Computed values

Calculations on Mo(PhMe)2 adsorbed on Mo(110) precovered with 9.1 NH per nm² (1.75 nm² cell) with rev-vdW-DF2 (remark: the layer has a lower arrangement that the search missed) yield a d(C_ads–Mo_surf), shortest of 2.28 Å, a d_max(Mo-C) within the adsorbate of 2.40 Å and a longest intra-adsorbate C-C bond length of 1.52 Å.